DFT results

Formula, Space group, Method, Lowest zone-center optical phonon frequency (negative if imaginary) [cm⁻¹]
Pt5Fe, "Cmmm, orthorhombic", r2SCAN meta-GGA, 93.58